Calculated properties

crystal & space group & functional & result \\
\hline
orthorhombic Pt$_2$AuIn & Pmmm & DFT (r2SCAN) & color coordinate L* 79; CIELAB a* (+ red, − green) 1; colour coordinate b* 1; CIE 1976 a,b chroma 2 \\
orthorhombic Zr$_6$Ru$_5$Pt & Immm & DFT (r2SCAN) & zirconium 4d occupation number per atom 2.9; occupied Zr 4d band center relative to the Fermi level -3.13 eV; ruthenium 4d occupation number per atom 7.4; occupied Ru 4d band center relative to the Fermi level -2.92 eV; platinum 5d occupation number per atom 8.9; occupied Pt 5d band center relative to the Fermi level -4.53 eV \\
orthorhombic Fr$_3$RbF$_4$ & Cmmm & DFT (r2SCAN) & theoretical band-gap energy 5.23 eV \\
Mn2Al9 & P21/c & DFT (r2SCAN) & nearest-neighbour Mn–Al distance 2.40 angstrom \\